NdMoO4Br in P-1, interstitial H, in the growth that favours it most / r2SCAN with HSE06 band edges / defect formation enthalpy with the Fermi energy at midgap: 0.89 eV
ordered HgTe0.25Se0.75 in Pmn2_1, no. 31, (110) face, HgTe-terminated, with HgSe beneath / r2SCAN+rVV10 / surface formation energy: 0.25 J/m^2
LiSr2CN2Br3 in Fd-3m, no. 227, substitutional Na impurity at the Sr site (Na_Sr) / r2SCAN with HSE06 band edges (remark: further charges may be stable) / zero-phonon energy for electron capture at a centre of charge 0: 3.94 eV / Franck–Condon shift for electron capture at charge 0: 0.98 eV / average phonon energy for electron capture in charge state 0: 48 meV / lower limit of the Huang-Rhys parameter for electron capture at q = 0: 20.3 / classical electron capture barrier ΔEb (initial charge 0): 2.24 eV / free-to-bound emission peak (radiative electron capture, initial q = 0): 2.96 eV
C7H14N2O4 in P-1, no. 2, H monovacancy (V_H), Wyckoff site 2i, x = -0.01, y = 0.18, z = 0.97 / r2SCAN+rVV10 with HSE06 band edges / zero-phonon energy for electron capture at a centre of charge 0: 3.58 eV / Franck–Condon shift for electron capture at charge 0: 1.72 eV / average phonon energy for electron capture in charge state 0: 103 meV / classical electron capture barrier ΔEb (initial charge 0): 0.50 eV / free-to-bound emission peak (radiative electron capture, initial q = 0): 1.86 eV / full width at half maximum of the emission band at 300 K for electron capture at charge 0: 1.01 eV